rhombohedral ordered Hf0.5Zr0.5N (No. 166) by DFT-r2SCAN → r.m.s. velocity on the Fermi surface 9.39 10⁵ m/s, unscreened plasma frequency along a 8.14 eV, Drude plasma frequency for E ∥ b 8.14 eV, ωp (E ∥ c) 7.08 eV
Zn2GeSiN4 (P21) by G0W0@r2SCAN → calculated Eg,dir − Eg (G0W0, no excitonic effects) 0.00 eV
tetragonal AlAs2Nb2Si (No. 115) by DFT-PBEsol → V/N 16.4 Å³/atom
trigonal C7MgSi7 (No. 156) by TASK → calculated energy difference ΔEg between the smallest direct and fundamental band gaps in TASK 1.95 eV
triclinic Ge2NiO7Ti (No. 1) by r2SCAN+U → calculated smallest direct gap 3.52 eV, calculated energy gap including spin-orbit interaction 3.51 eV
triclinic ordered Mg0.25Cd0.75SiAs2 (No. 1) by HSEsol → formation energy per atom -0.24 eV atom⁻¹
monoclinic Ca3HfO9Si2 (No. 14) by DFT-r2SCAN → magnetization M 0.00 Bohr magnetons per atom
tetragonal Ba2Hg3S2 (No. 129) by DFT-r2SCAN (remark: with spin-orbit coupling) → ΔE vs. competing phases 78 meV/atom
monoclinic Ga19P7Se13 (No. 8) by r2SCAN+rVV10 → mass density 4.78 g/cm^3, E_coh 3.61 eV atom⁻¹
trigonal Cs2PtC18H18Cl6 (No. 164) by r2SCAN+rVV10 → K0 44 GPa
orthorhombic perovskite silver metaniobate (No. 57) by DFT-HSE06 → formation energy per atom -1.94 eV atom⁻¹
Ag2CdSiTe3S (Cm) by r2SCAN+rVV10 → mass density 5.64 g/cm^3, ΔE vs. competing phases 63 meV/atom, E_coh 3.14 eV atom⁻¹
rhombohedral ordered PbSn0.5Ge0.5Te2 (No. 160) by DFT-HSE06 → V/N 32.4 Å³/atom
rhombohedral Co6GaNi9 (No. 166) by DFT-r2SCAN → magnetization M 1.04 Bohr magnetons per atom
orthorhombic HLa2O2P (No. 63), gap: G0W0, wavelength: 193, period: 100, width: 30, height: 150 by Meep, on r2SCAN+D4 with the gap of G0W0@r2SCAN → extinction ratio of the wire-grid polariser at a wavelength of 193 nm 28.8 dB, wire grid polarizer transmission (193 nm) 29 %
rhombohedral InSe3Si (No. 148) by G0W0 with spin-orbit coupling → calculated bandgap energy 1.74 eV
tetragonal ordered CuIn1.5Al0.5 (No. 123) by r2SCAN, from the Fermi surface → directionally averaged Drude plasma energy 7.92 eV
trigonal BaCa2O3 (No. 164) by DFT-r2SCAN → K0 98 GPa
Al5BO5 (P3) by DFT-r2SCAN → elastic shear modulus 52 GPa, tensile modulus 137 GPa
hexagonal Mg2NPb (No. 194) by DFT-r2SCAN → calculated bandgap energy 0.00 eV
orthorhombic Ni4O6Zn (No. 63) by DFT-r2SCAN → mass density 6.55 g/cm^3, ΔE vs. competing phases 80 meV/atom, E_coh 4.53 eV atom⁻¹, density of states at the Fermi energy 0.18 per eV per atom
hexagonal BeLiP (No. 186) by HSE06+D3 → magnetization M 0.00 Bohr magnetons per atom
orthorhombic CoNi2 (No. 62) by DFT-r2SCAN → magnetization M 1.11 Bohr magnetons per atom
orthorhombic C15Cl8Mo4N3O4 (No. 38) by r2SCAN+rVV10 → formation energy per atom -0.65 eV atom⁻¹